DFT results

According to PBE0-D3(BJ), the gas-phase reaction CrI3 → CrI2 + I has a Cr-I distance to the leaving ligand in the reactant of 2.485 Å, a total Wiberg-Mayer bond order to the leaving ligand of 0.90, a relaxed force constant of the bond that breaks of 165 N/m, a Bader charge on the leaving ligand in the reactant of -0.39 e and an electronic dissociation energy to unrelaxed fragments of 195 kJ/mol.